{"formula": "Fe₃CoPtNi₇", "sg": "Pmmm", "xc": "rMS-RPBEl", "net moment [μB/atom]": 1.33}